Bi₂YO₃Cl₃ (Pmmn, no. 59)
functional: DFT-HSE06
computed least direct gap: 4.19 eV

CuK₂CsSi₄ (Ama2, no. 40)
functional: DFT-PBEsol
volume: 30.7 Å³/atom

CsAs (P2₁2₁2₁, no. 19)
functional: r²SCAN+rVV10
formation energy: -0.62 eV/atom

PtLiSb (P6₃mc, no. 186)
functional: DFT-r2SCAN
share of sunlight that a flat surface absorbs: 35 %
plasmonic quality −ε1/ε2 at 633 nm: 0.78
reflectance at 633 nm: 62 %
transmittance of daylight through a film 10 nm thick: 42 %
contrast of the reflectance between polarisations at 633 nm: 19 points
mean ε2 of the transitions between bands from 800 to 2500 nm: 25.4